Computed values

We ran LAK on r²SCAN geometries on a Ga atom (neighbours O at 1.84, 1.87, 1.88 and 1.88 Å; nearest metal Zn at 2.87 Å; 2.49 Å from the defect) at interstitial H (charge +1; as a hydroxyl; nearest metals Zn at 2.3 Å, Zn at 2.4 Å, Ga at 2.5 Å, Zn at 2.8 Å and Zn at 3.0 Å) in a-GaZnO (Ga:Zn = 1:2) (remark: such values missed their lab check; a learned potential made the glass; the sign means little, as η is near 1) and found that its ⁷¹Ga quadrupolar coupling constant C_Q is -13.0 MHz and its asymmetry parameter η of the electric field gradient tensor is 1.
When the Ca-S pair (Ca_Al–S_N) in AlN (charge +1, spin 1/2, about Cs symmetry, nucleus: Al with 4 N at 1.85 to 1.97 Å, 1.97 Å from the atom with the most spin) is calculated with DD-PBE0 on HSE06 geometries, the ²⁷Al quadrupolar coupling constant is 11.0 MHz and the net spin within the atom's Voronoi cell is -0.002 electrons.
When Cd on Ti's site in tetragonal SrTiO3 (I4/mcm) (charge -1, spin 1/2, about C1 symmetry, nucleus: O with 2 Ti at 1.89 to 2.06 Å and 2 Sr at 2.72 to 2.74 Å, 2.69 Å from the atom with the most spin) is calculated with HSE06 (remark: this charge is never the stable one; some of the distortion may be the host's own; the sign means little, as η is near 1), the ¹⁷O quadrupole coupling constant is 1.13 MHz and the ηQ is 0.92.
We ran optB88-vdW//rev-vdW-DF2 on the step SiICH3* → CH3* + SiI* on the (131) surface of C54-TiSi2 (a < b < c) with Si/Ti termination (remark: the same calculation in rev-vdW-DF2 missed its lab check) and found that its forward activation barrier from the adsorbed reactant is 1.40 eV.
We ran ωB97M-V/SMD//B3LYP-D4 on HF-induced Ge-Ge bond breaking in Ge(GeH3)(OH)2-GeH3 (a germanium cluster model) in water (6 additional explicit H₂O, etchant at 1 mol L⁻¹, associative reaction path) (remark: this method missed its lab check; in ωB97M-V/SMD it lies below a neighboring minimum, so is no barrier from that side) and found that its Gibbs energy ΔG of transition state 3 (hydrogen transfer step) with respect to infinitely separated reactants at 25 °C is 113.9 kJ/mol.
When the Co interstitial in 4H-SiC (4H, Q = +1, 2 unpaired e⁻) is calculated with PBEsol, the on-site IFC of Co (softest axis) is 8.3 eV/Å², the middle eigenvalue of the on-site force-constant matrix of Co is 18.3 eV/Å² and the on-site force constant of Co along the stiffest direction is 18.3 eV/Å².
We ran r²SCAN molecular dynamics on the recoil ejection of Ge from the surface of H-covered Ge(111) with one H adsorbed on each first-layer Ge atom (Ge launched straight out along the surface normal, 4×Ge-Ge bonds, 2.34 Å under the highest atom, A = 1.25 nm², T = 0 K) (remark: this method missed its lab check on differences between elements' cohesive energies; from the kinematics of one elastic head-on hit from behind, so not a sputtering threshold) and found that its lowest helium ion kinetic energy that can impart the threshold recoil is 54.7 eV, its lowest neon ion kinetic energy that can impart the threshold recoil is 15.9 eV, its lowest argon ion kinetic energy that can impart the threshold recoil is 11.8 eV, its lowest krypton ion kinetic energy that can impart the threshold recoil is 10.9 eV, its lowest xenon ion kinetic energy that can impart the threshold recoil is 11.8 eV and its threshold electron energy for knock-on ejection is 281 keV.
We ran LC-ωPBE-D3(BJ)/SMD//B3LYP-D4 on the transformation of S(O)2(OH)(OOH) plus Ge(GeH3)4 into H2SO4 plus Ge(GeH3)3(OGeH3) under aqueous conditions (1 mol dm⁻³ in pure water, undissociated forms, no explicit solvent) (remark: checked against only a few measurements) and found that its change in Gibbs energy on reaction at 25 °C is -351.3 kJ/mol.